Calculated properties

Formula  Symmetry  Method  Remark  Result
In0.6875Al0.3125Sb/In0.625Al0.375Sb interface, coherently strained to (001)-oriented In0.9375Al0.0625Sb  -  HSE06 with spin–orbit coupling  -  conduction band offset E_c(second layer) − E_c(first layer) 0.0579 eV; valence band offset E_v(first layer) − E_v(second layer) 0.0169 eV; calculated E_g(first layer) 0.489 eV; calculated E_g(second layer) 0.564 eV
FeCo3Al2  P4/mmm  r2SCAN meta-GGA  -  highest magnetic moment on any atom 3.03 Bohr magnetons; spontaneous magnetization 0.89 T; absolute spin polarisation at the Fermi level 40 %; energetic preference for ferromagnetism over the lowest-lying alternative ordering 21 meV per magnetic atom
Ru(0001)–tetragonal zirconia-type HfO2(001) interface  -  r2SCAN+rVV10 with HSE06 band edges  -  n-type barrier height 2.23 eV
Fm-3m Na2S(111)/Pnma BaCu2S2(001) junction  -  r2SCAN+rVV10  -  separation work 0.902 J/m2; shortest distance across the interface 2.15 Å; interfacial dipole energy -2.84 eV
R-3m TlSbTe2(01-12)/R-3m RbSmS2(10-14) interface  -  r2SCAN+rVV10 with HSE06 band edges  4f levels left out  valence band offset E_v(film) − E_v(substrate) 1.37 eV; conduction band offset E_c(film) − E_c(substrate) -1.60 eV
P42/mnm SnO2(110) on R-3m NaTlO2(10-14)  -  r2SCAN+rVV10 with HSE06 band edges  -  valence band offset E_v(film) − E_v(substrate) -0.626 eV; conduction band offset E_c(film) − E_c(substrate) 0.400 eV
Ia-3 Mg3P2(100) on P4mm BaTiO3(100)  -  r2SCAN+rVV10 with HSE06 band edges  -  valence band offset E_v(film) − E_v(substrate) 2.76 eV; conduction band offset E_c(film) − E_c(substrate) 1.71 eV
Pn-3m Ag2O(100)/I-42d SiO2(001) junction  -  r2SCAN+rVV10  -  shortest distance across the interface 1.65 Å; interfacial dipole energy -2.62 eV
F-43m AlP(110) on R-3 ZnSnF6(01-12)  -  r2SCAN+rVV10  -  separation work 1.05 J/m2; shortest distance across the interface 1.79 Å; interfacial dipole energy -1.42 eV
P63mc ZnO(10-10)/P63mc BeO(0001)A interface  -  r2SCAN+rVV10 with HSE06 band edges  -  valence band offset E_v(film) − E_v(substrate) 0.932 eV; conduction band offset E_c(film) − E_c(substrate) -6.14 eV
Pnnm InS(010)/P63/mmc WSe2(0001) interface  -  r2SCAN+rVV10 with HSE06 band edges  -  valence band offset E_v(film) − E_v(substrate) -1.44 eV; conduction band offset E_c(film) − E_c(substrate) -0.972 eV
ZrSiS contact to 1L WSi2N4  -  r2SCAN+rVV10 with HSE06 band edges  this method failed a lab check: a barrier's change between two contacts, against spectra  n-type barrier height 1.89 eV; p-type barrier height 0.800 eV
C2/m Ni3Sn4(100)/P4/nmm ThOS(001) junction, fit 2  -  r2SCAN+rVV10  -  shortest distance across the interface 2.10 Å; interfacial dipole energy -0.627 eV
Fm-3m Au(100) on P21/c La2SiO5(010), fit 4  -  r2SCAN+rVV10 with HSE06 band edges  this method failed a lab check: a barrier's change between two metals on one substrate  n-type barrier height 3.65 eV; p-type barrier height 2.59 eV
Heusler ScCu2In  -  r2SCAN meta-GGA  -  calculated E_g 0.00 eV
niobium gallium carbide MAX phase  P63/mmc  r2SCAN meta-GGA  -  formation energy -0.61 eV per atom
vertical Mo0.75W0.25Te2/In2Se3-oct heterostructure of monolayers  -  r2SCAN+rVV10 with HSE06 band edges  unreliable, as it has next to no gap; this method failed a lab check: barrier for holes  valence band offset E_v(bottom layer) − E_v(top layer) -1.62 eV
P4/mcc TaTe4(110)/Fm-3m Co2MnSi(110) junction  -  r2SCAN+rVV10  -  separation work 1.71 J/m2; shortest distance across the interface 2.50 Å; contact potential -0.868 eV
Cu(001)–KMgF3(110) interface  -  r2SCAN+rVV10  this method failed a lab check: a work of adhesion's change between two substrates  ideal work of separation (W_sep) 0.540 J/m2; work of adhesion W_ad (at most 2γ_metal) 0.543 J/m2; Young contact angle θ_Y 137 deg
R-3 ZnTiO3(0001) with an I4/mmm MoSi2(110) overlayer  -  r2SCAN+rVV10 with HSE06 band edges  this method failed a lab check: a barrier's change between two metals on one substrate  n-type barrier height 2.02 eV; p-type barrier height 2.74 eV
P4mm BaTiO3(110)/Pnma MoO3(100) interface  -  r2SCAN+rVV10 with HSE06 band edges  -  valence band offset E_v(film) − E_v(substrate) 2.21 eV; conduction band offset E_c(film) − E_c(substrate) 2.29 eV
InP/In0.625Ga0.375P interface, coherently strained to (001)-oriented In0.625Ga0.375P  -  HSE06 with spin–orbit coupling  -  conduction band offset E_c(second layer) − E_c(first layer) 0.173 eV; valence band offset E_v(first layer) − E_v(second layer) 0.124 eV; calculated E_g(first layer) 1.42 eV; calculated E_g(second layer) 1.71 eV
Fd-3m LiGa(110)/Pm-3m Ni3Si(111) junction, fit 3  -  r2SCAN+rVV10  -  separation work 2.61 J/m2; shortest distance across the interface 2.41 Å; contact potential -1.08 eV
Cr(110)–bixbyite-type In2O3(110) interface  -  r2SCAN+rVV10  this method failed a lab check: a work of adhesion's change between two substrates  ideal work of separation (W_sep) 2.97 J/m2; work of adhesion W_ad (at most 2γ_metal) 2.97 J/m2; Young contact angle θ_Y 93.0 deg